ScPdCu [Cmcm], (100) surface, 6.4 Å film; r2SCAN+D3(BJ)-ATM; mean density of states in a window of roughly ±0.2 eV centred on EF: 0.488 states/eV per atom
Zr-Pt-Pd compound Zr₆PtPd [I4/mmm]; MACE-MPA-0 (machine-learned potential); softest optical mode frequency at q = 0 (negative if unstable): 46.60 cm-1